First-principles data

When KSrHgSb in F-43m is calculated with HLE16, the calculated minimum direct energy gap is 1.590 eV. We ran PET-MAD-S 1.6 (machine-learned potential) on InGa2Al in R-3m and found that its elastic constant C11 is 62.62 GPa, its elastic constant C12 is 50.27 GPa, its elastic constant C13 is 48.36 GPa, its elastic constant C33 is 70.00 GPa and its elastic constant C44 is -10.63 GPa. We ran r²SCAN+SOC on tetragonal Ir₂ZrCa in P4/mmm, tetragonal (-4.5% biaxial strain in the (001) plane, other dimensions held) (remark: doubtful) and found that its average band velocity magnitude at E_F is 7.371 10⁵ m/s. When orthorhombic AgNiY₂ in Amm2, orthorhombic is calculated with r2SCAN meta-GGA (remark: without LO-TO splitting), the top zone-centre optical mode is 184 cm^-1.